First-principles data

TiPdSi2 (Pmn21), (100) surface, 7.8 Å film / PW91 / density of states within about 0.2 eV of the Fermi energy 0.469 states/eV per atom
rhombohedral In$_{2}$AgLi$_{2}$ (R3m, #160), neutral Li-on-Ag antisite defect, 35-atom cell / DFT (PBE) / density of states within about 0.4 eV of the Fermi energy 0.231 states/eV per atom
rutile-type WO$_{2}$, (001) facet, 5.4 Å film / DFT (PBEsol) / density of states within about 0.2 eV of the Fermi energy 0.186 states/eV per atom
tetragonal ordered Hf$_{0.25}$Zr$_{0.25}$Ti$_{0.5}$O$_{2}$ (I$\bar{4}$, #82), neutral missing O atom (site 2 of 2), 24-atom cell / r2SCANh / theoretical largest energy gap near the Fermi level 2.828 eV / theoretical E$_{LUMO}$ − E$_{HOMO}$ 1.315 eV
monoclinic HfO2 (P21/c), Ti substituting for Hf, 1 in 8 / PW91 / theoretical largest energy gap near the Fermi level 2.958 eV / theoretical E$_{LUMO}$ − E$_{HOMO}$ 2.958 eV [measured: undoped HfO2 (monoclinic, P21/c): band gap = 5.8 eV]
orthorhombic HfPbO$_{3}$ (Pnma, #62), (001) facet, 11.6 Å film / DFT (PBEsol) / surface energy σ 1.20 J/m2
Pb (Fm-3m), (001) surface, 12.3 Å film / WC (remark: doubtful: it includes the strain energy of another functional's geometry) / surface energy σ 0.44 J/m2 [measured: Pb (Fm-3m): mean surface energy = 0.61 J/m²]
α-quartz SiO2 (P3221), (0001) surface, 10.9 Å film / PBE+D3(BJ) (remark: doubtful: it includes the strain energy of another functional's geometry) / surface energy σ 2.42 J/m2 [measured: SiO2 (quartz, P3121): mean surface energy = 0.78 J/m² (powder)]